Hg1 Na2 Po2 Sr2 Te1 (space group #166) by G0W0 with spin-orbit coupling -> calculated band gap 1.76 eV